## H at an O vacancy near the interface of SiO₂ with relaxed Si₀.₅Ge₀.₅(001), distance from interface 1 into the amorphous SiO₂: 0.0 Å
HSE06 results
remark: one site in one model; a metastable level; this method missed its lab check
+1/0 CTL relative to the Si₀.₅Ge₀.₅ VBM: 0.58 eV
0/-1 CTL relative to the Si₀.₅Ge₀.₅ VBM: 0.17 eV